According to HSE06 on r²SCAN geometries, a Ga atom (bonded to 4 O; 3.37 Å from the defect) at interstitial H (charge +1; as a hydroxyl; nearest metals Ga at 2.6 Å, Zn at 2.6 Å, In at 2.7 Å, In at 2.7 Å and In at 2.7 Å) in amorphous In-Ga-Zn oxide (In:Ga:Zn = 2:3:1) (remark: such values missed their lab check; a learned potential made the glass; the structure isn't a minimum in HSE06; includes a lasting rearrangement of the glass) has a quadrupole coupling C_Q of ⁷¹Ga of -8.5 MHz. At the LAK on r²SCAN geometries level, a Zn atom (bonded to 4 O at 1.91 to 2.07 Å) in InGaZnO4 (amorphous, quench rate = 3 K/ps) (defect-free, quenched sample 6) (remark: such values missed their lab check; a learned potential made the glass) shows a quadrupole coupling C_Q of ⁶⁷Zn of -24.3 MHz. At the transition-state theory on r²SCAN+rVV10 with RPBE's prefactor level, a chromium adatom on nickel (100) (remark: this method missed its lab check on barriers) shows a rate per path of hopping in the easiest direction (25 °C) of 470000 s⁻¹, a rate per path of hopping in the easiest direction (100 °C) of 1.1e+07 s⁻¹, a rate per path of hopping in the easiest direction (250 °C) of 4e+08 s⁻¹ and a rate per path of hopping in the easiest direction (400 °C) of 2.9e+09 s⁻¹. According to RPBE-D3//r²SCAN+rVV10, CF2 adsorbed on Ge(110), with one H on each top Ge atom (coverage 0.74 per nm², intact) (remark: not checked against measurements; at best metastable, as a reacted form is lower in r2SCAN+rVV10) has an adsorption energy (negative if bound) of -0.33 eV. At the DFT (r2SCAN) level, Si-doped Σ13 (510)[001] symmetric tilt grain boundary in fcc Cu (substituting on the most open Cu site, one solute atom per 0.98 nm²) (remark: this method missed its lab check) shows a segregation energy from a substitutional site in bulk Cu (negative if bound) of 0.25 eV. According to hybrid DFT (HSE06), Ti on Zr's site next to a vacancy of O in monoclinic ZrO2 (space group P21/c) (charge +1, spin 1/2, on the O site with 3 Zr at a mean 2.09 Å, about C1 symmetry, nucleus: Zr with 7 O at 2.07 to 2.31 Å, 3.34 Å from the atom with the most spin) (remark: hardly checked against measurements for such a metal; the isotropic part is numerically unsure by about 3 MHz; the isotropic part lacks core polarization) has a principal ⁹¹Zr hyperfine value (smallest in size) of -5.05 MHz, a principal ⁹¹Zr hyperfine value (middle in size) of -5.74 MHz and a principal ⁹¹Zr hyperfine value (largest in size) of -6.75 MHz. According to binary-encounter-Bethe (BEB) theory on G0W0 levels//ωB97X-D3(BJ), gaseous CrOF3 (name: trifluorooxochromium) (remark: not checked against measurements) has a peak total electron-impact ionization cross section of 8.04 Å² and an electron energy at the peak of the ionization cross section of 118 eV. According to HISS, N on Si's site with added H near the interface of pseudomorphic Si0.75Ge0.25 on Si(001) (0.3 Å into the Si from interface 1) (remark: one site in one model; shallow levels aren't counted) has a stable charge across the gap of Si0.75Ge0.25 of 0.00 e. At the LAK on r²SCAN geometries level, an O atom (bonded to 2 In and 2 Zn; to 1 In and 3 Zn without the defect; 2.48 Å from the defect) at an O vacancy (charge 0; the missing O was bonded to 1 In and 3 Zn; nearest metals Zn at 1.7 Å, Zn at 1.8 Å, In at 2.2 Å, Zn at 2.7 Å and In at 3.0 Å) in amorphous In-Zn-O with In:Zn = 1:2 (remark: such values missed their lab check; a learned potential made the glass; it may ionize in a larger cell; includes a lasting rearrangement of the glass) shows a quadrupole coupling C_Q of ¹⁷O of -0.98 MHz. According to rev-vdW-DF2, the band of the antisymmetric Mo-Cl stretch of Cl bonded to Hf and Mo (one mode per cell) at the reacting site after the step O-H* + MoOCl4 → O-MoOCl3* + HCl on hydroxylated monoclinic HfO2(-111) slab carrying 2.3 bridging and 2.3 terminal OH groups per square nanometer (1.3 nm² cell) (remark: not checked against measurements; other bonds also changed, which the equation doesn't show; the product may have lower forms; less sure, as it couples to atoms that were held) has an infrared intensity (per cell, field normal to the surface) of 1.3 km/mol. At the DFT (r2SCAN) level, a Zn atom (bonded to 5 O; 2.95 Å from the defect) at interstitial H (charge -1; as a hydroxyl; nearest metals Zn at 2.3 Å, Zn at 2.4 Å, Ga at 2.6 Å, Zn at 2.9 Å and Ga at 2.9 Å) in amorphous Ga-Zn-O with Ga:Zn = 1:1 (remark: not checked against measurements; a learned potential made the glass; metals trap two of the electrons; includes a lasting rearrangement of the glass; without the cell's charged background, about 0.2 eV higher per unit of positive charge; with the core hole its sign may differ) shows an initial-state Zn 1s binding-energy shift (relative to its element's mean in the defect-free film) of 0.09 eV and an initial-state Zn 1s binding-energy shift (relative to the same atom without the defect) of 0.32 eV. According to harmonic transition-state theory on RPBE//rev-vdW-DF2, RuOF4* → RuF4* + O* on Ru(0001) precovered with 5.9 CH3/nm² (1.02 nm² cell) (remark: may be too fast, as any rise to the separated fragments isn't counted) has a log10 of the forward rate constant in s⁻¹ (200 °C) of 11.2, a log10 of the forward rate constant in s⁻¹ (300 °C) of 11.5 and a log10 of the forward rate constant in s⁻¹ (400 °C) of 11.7. At the DFT (LDA) level, anatase-type TiO2 with Ti-site co-doping by 3 Sb and 1 Li per 16 formula units (lowest arrangement found, stress-free) (remark: the same calculation in r2SCAN+rVV10 missed its lab check; the rutile cell can't hold a distortion that may lower it; these methods wrongly put other TiO2 phases below rutile) shows an energy relative to the rutile phase of 48.5 meV per formula unit. At the rev-vdW-DF2//r²SCAN+rVV10 level, the reaction O-H* + InI3 → O-InI2* + HI (first ligand exchange) on OH-covered bixbyite In2O3(111), bridging OH site density 3.4 per nm² (1.78 nm² cell) (remark: not checked against measurements) shows an adsorption energy before reaction (negative if bound) of -2.08 eV, a reaction energy (from the separated reactants to the separated products) of -0.09 eV and a reaction energy (from the separated reactants to the separated products, at the best site found) of -0.23 eV. At the rev-vdW-DF2 level, the transition state for P diffusion into Nb(110) (1.6 P atoms/nm², between its most stable site on the surface and that 2.15 to 4.3 Å deep) shows a largest displacement of a host atom of 0.68 Å and a strain energy of the host lattice of 3.45 eV. According to hybrid DFT (HSE06), the point defect Be_Zr in rhombohedral Pb2ZrTiO6 (space group R3m) (remark: the host's gap is unsure) has a transition level above valence band (0/-2) of 0.53 eV and a transition level below conduction band (0/-2) of 3.38 eV.